Relaxed structures from a DFT study of these cases:
- bulk wurtzite Zn0.67Mg0.33O; ordered alloy with zigzag chains of the rarer cation, stress-free
- bulk CsCl-type RhAl; stress-free
- a shorted capacitor of wurtzite Zn0.67Mg0.33O (0001) between Rh-ended RhAl(001) electrodes; 8 cation planes thick, ordered alloy with zigzag chains of the rarer cation, CsCl-type RhAl strained to fit the film, abrupt single-domain model

They can include metastable forms, forms that only their symmetry keeps from distorting, and reference structures, such as a clean host or a free molecule. Many lattices were held, and may come from another functional. Learned potentials proposed many of the starting structures, and made any amorphous part.

A periodic stack of film and electrode (30 Al, 24 Mg, 72 O, 40 Rh and 48 Zn atoms), relaxed in r2SCAN+rVV10 with its third lattice vector free:
214
Lattice="5.6074 0 0 -2.8037 14.5735 0 1.4338 2.0791 31.9475" pbc="T T T"
Zn 0.018 3.177 0.017
Zn 0.007 6.385 0.029
Zn 2.814 8.144 0.031
Mg -0.009 9.613 0.046
Zn 2.826 11.341 0.009
Mg 2.804 4.932 0.05
O 2.79 1.608 1.941
O -0.013 12.947 1.921
O 0.001 3.216 2
O 2.823 4.868 2.013
O 0.005 6.44 2.014
O 2.809 8.113 2.017
O 0.014 9.687 2.006
O 2.808 11.33 1.991
O 2.823 14.559 1.957
Zn 4.661 1.593 2.569
Zn 1.878 3.235 2.585
Mg 4.688 4.829 2.621
Zn 1.878 6.488 2.617
Zn -0.926 8.064 2.618
Mg 1.879 9.724 2.618
Zn -0.923 11.324 2.581
Zn 1.86 12.952 2.565
Mg -0.925 14.563 2.577
O 4.655 1.591 4.55
O 1.85 12.95 4.544
O -0.961 14.556 4.543
O 1.862 3.226 4.565
O 4.648 4.834 4.586
O 1.86 6.457 4.592
O -0.945 8.082 4.593
O 1.839 9.708 4.582
O -0.945 11.316 4.56
Zn 2.785 1.599 5.17
Zn -0.011 3.206 5.17
Mg 2.78 4.838 5.196
Zn -0.014 6.456 5.192
Zn 2.786 8.086 5.188
Mg -0.028 9.702 5.194
Zn 2.786 11.333 5.17
Zn -0.016 12.939 5.17
Mg 2.781 14.558 5.169
O 2.806 1.591 7.147
O 2.805 11.323 7.148
O 0.005 12.944 7.147
O 2.821 14.555 7.137
O 0.008 3.213 7.151
O 2.818 4.836 7.159
O 0.006 6.452 7.17
O 2.805 8.091 7.165
O 0.013 9.706 7.159
Zn 4.675 1.595 7.763
Zn 1.88 3.214 7.768
Mg 4.689 4.828 7.756
Zn 1.883 6.462 7.77
Zn -0.926 8.081 7.765
Mg 1.881 9.71 7.766
Zn -0.934 11.326 7.768
Zn 1.876 12.942 7.767
Mg -0.924 14.553 7.763
O 4.664 1.589 9.74
O 1.869 3.218 9.747
O 4.65 4.835 9.722
O -0.945 8.092 9.743
O 1.848 9.704 9.731
O -0.945 11.319 9.746
O 1.86 12.946 9.746
O -0.957 14.554 9.727
O 1.869 6.451 9.75
Zn -0.012 3.22 10.332
Zn -0.016 6.459 10.324
Zn 2.793 1.588 10.36
Mg 2.794 4.833 10.361
Zn 2.788 8.085 10.352
Mg -0.015 9.704 10.351
Zn 2.789 11.318 10.357
Zn -0.014 12.942 10.359
Mg 2.792 14.556 10.36
O 2.815 1.574 12.341
O 5.614 3.23 12.309
O 2.831 4.836 12.334
O 0 6.45 12.301
O 2.806 8.097 12.334
O 0.031 9.696 12.313
O 2.81 11.313 12.336
O 0.01 12.943 12.338
O 2.844 14.558 12.324
Zn 4.7 1.603 12.924
Zn 1.877 3.206 12.913
Mg 4.702 4.841 12.942
Zn 1.867 6.465 12.909
Zn 4.692 8.077 12.913
Zn -0.917 11.308 12.925
Zn 1.889 12.948 12.934
Mg 1.881 9.707 12.966
Mg -0.914 14.542 12.989
O 4.684 1.609 14.901
O 1.849 3.203 14.89
O 4.674 4.839 14.91
O 1.849 6.461 14.886
O 4.685 8.068 14.887
O 1.843 9.722 14.945
O -0.926 11.277 14.901
O 1.878 12.975 14.912
O -0.961 14.522 14.968
Mg 2.782 4.832 15.439
Zn 2.813 1.597 15.49
Zn -0.007 6.463 15.547
Zn 2.814 8.074 15.472
Zn 2.818 11.359 15.514
Zn 0.015 12.879 15.524
Zn 5.599 3.218 15.55
Mg -0.031 9.667 15.563
Mg 2.772 14.585 15.581
O 2.779 4.83 17.384
O 2.817 8.095 17.434
O 2.815 1.568 17.453
O -0.008 6.45 17.546
O 2.824 11.395 17.485
O 0.018 12.829 17.501
O 5.597 3.241 17.55
O -0.014 9.616 17.557
O 2.794 14.631 17.577
Mg 1.896 9.745 17.987
Mg -0.899 14.481 17.997
Zn 1.898 3.203 18.113
Mg 4.59 4.85 18.13
Zn 1.903 6.461 18.104
Zn 4.6 1.696 18.35
Zn -0.965 11.204 18.293
Zn 1.852 13.011 18.264
Zn 4.598 7.999 18.352
Rh 3.248 3.397 20.311
Rh 6.002 3.397 20.292
Rh 0.397 6.372 20.29
Rh 3.253 6.383 20.312
Rh 0.385 9.274 20.315
Rh 3.248 9.26 20.339
Rh 0.411 12.174 20.33
Rh 3.219 12.154 20.336
Rh 0.435 15.084 20.336
Rh 3.188 15.058 20.314
Al 1.814 1.962 21.692
Al 4.617 1.969 21.746
Al 1.823 4.892 21.652
Al 4.616 4.893 21.7
Al 1.816 7.809 21.698
Al 1.812 10.71 21.718
Al -0.99 13.618 21.715
Al 1.808 13.621 21.742
Al 4.621 7.804 21.758
Al 4.618 10.707 21.755
Rh 3.211 3.441 23.329
Rh 6.024 3.441 23.305
Rh 0.418 6.343 23.319
Rh 3.212 6.347 23.345
Rh 0.417 9.251 23.341
Rh 0.414 12.16 23.346
Rh 0.406 15.082 23.338
Rh 3.218 15.084 23.318
Rh 3.211 9.255 23.365
Rh 3.216 12.164 23.35
Al 1.816 1.981 24.819
Al 4.611 1.981 24.812
Al 1.817 4.896 24.837
Al 4.615 4.898 24.83
Al -0.987 13.62 24.837
Al 1.811 13.624 24.834
Al 1.816 7.797 24.86
Al 4.617 7.797 24.854
Al 1.814 10.706 24.862
Al 4.619 10.703 24.859
Rh 6.016 3.431 26.34
Rh 0.411 15.088 26.343
Rh 3.212 15.093 26.332
Rh 3.217 3.438 26.355
Rh 0.411 6.336 26.378
Rh 3.217 6.351 26.393
Rh 0.415 9.244 26.396
Rh 3.219 9.263 26.404
Rh 0.412 12.162 26.377
Rh 3.216 12.177 26.375
Al 1.799 1.976 27.895
Al 4.631 1.972 27.905
Al 1.812 4.87 27.937
Al 4.622 4.873 27.945
Al -1.001 13.645 27.913
Al 1.824 13.643 27.923
Al 1.818 7.795 27.981
Al 4.62 7.793 27.985
Al 1.818 10.73 27.975
Al 4.619 10.727 27.971
Rh 6.03 3.451 29.325
Rh 0.405 15.136 29.313
Rh 3.224 15.087 29.313
Rh 3.219 3.314 29.357
Rh 3.22 6.192 29.382
Rh 6.029 6.399 29.371
Rh 3.227 9.172 29.389
Rh 0.423 9.379 29.393
Rh 3.225 12.145 29.36
Rh 0.413 12.332 29.368
O 3.289 2.088 31.296
O 0.498 13.292 31.349
O 6.106 3.652 31.399
O 3.299 5.422 31.392
O 6.084 6.856 31.435
O 3.292 8.619 31.427
O 0.488 10.072 31.41
O 3.278 11.824 31.437
O 3.308 15.024 31.391
Zn 4.234 3.755 31.908
Zn 1.429 14.978 31.887
Mg -1.359 16.629 31.938
